Simulation summary

Formula  Symmetry  System  Method  Displacement of surface oxygen atoms away from the middle of the slab [Å]
orthorhombic lanthanum dititanate (0 1 0)  Cmc2₁  O termination above LaO  r2SCAN  -0.06
GdBiO₄ (1 1 0)  C2/c  O termination above Bi  r2SCAN  -0.75